| Compound | Space group | System | Functional | Result |
|---|---|---|---|---|
| AsB6N5 | P31m | - | PET-OMAD-S (machine-learned potential) | bulk modulus 283 GPa |
| HgSeTeZn | Cm | - | r2SCAN | volume 28.7 Å³ per atom |
| W2IrCo | Pmmm | - | r2SCAN | electron-phonon coupling constant λ 0.346; electrons' mean free path at 300 K 10.85 nm |
| CdPb3S2Se2 | R3m | uniaxial strain ∥ [11-20]: -1.5% | PBEsol | volume 25.3 Å³ per atom |